Q: What does DFT-PBEsol give for PtPdNiGa in Pmmm (remark: doubtful: two programs disagree under PBEsol)?
A: The refractive index at a wavelength of 193 nm is 1.653.

Q: What does DFT-PBEsol give for CsClF6 in R-3 (remark: doubtful: two programs disagree under PBEsol)?
A: The refractive index at a wavelength of 193 nm is 3.120 and the k (193 nm) is 0.371.

Q: What does DFT-r2SCAN give for YAu$_{4}$Hg$_{2}$ in I4/mmm (remark: doubtful: two programs disagree under PBEsol)?
A: The refractive index at a wavelength of 193 nm is 1.107.

Q: What does DFT-PBEsol give for SnCd$_{3}$S$_{4}$ in Pm?
A: The refractive index at a wavelength of 193 nm is 1.889, the k (193 nm) is 1.943 and the polarization-averaged long-wavelength refractive index is 2.730.